Calculated properties

Task: estimate the scalar-relativistic LDA result for a neutral P atom interacting with a neutral Y atom in vacuum (lowest electronic state found, classical scattering by the repulsive part of the potential, by centre-of-mass energy) (remark: not checked against measurements).
Answer: momentum-transfer cross section (at 100 eV) 3.91 Å², momentum-transfer cross section (at 300 eV) 2.32 Å², momentum-transfer cross section (at 1000 eV) 1.11 Å² and momentum-transfer cross section (at 3000 eV) 0.526 Å²

Q: What does scalar-relativistic ωB97M-V give for a neutral Ne atom interacting with a neutral Y atom in vacuum (lowest electronic state found, classical scattering by the repulsive part of the potential, by centre-of-mass energy) (remark: not checked against measurements)?
A: The momentum-transfer cross section (at 100 eV) is 3.12 Å², the momentum-transfer cross section (at 300 eV) is 1.78 Å², the momentum-transfer cross section (at 1000 eV) is 0.892 Å² and the momentum-transfer cross section (at 3000 eV) is 0.402 Å².